First-principles data

PBEsol on rescaled r2SCAN geometries run on zirconium disilicide [Cmcm], freestanding nanowire (growth direction [100], diameter 0.59 nm), 6 atoms per repeat, as Zr2Si4 finished: Fermi-level DOS per atom = 0.878 states/(eV atom)
PBEsol on rescaled r2SCAN geometries run on Mo₃Al [Pm3̄n], freestanding nanowire (growth direction [110], diameter 0.64 nm), 15 atoms per repeat, as Al4Mo11 finished: Fermi-level DOS per atom = 0.711 states/(eV atom)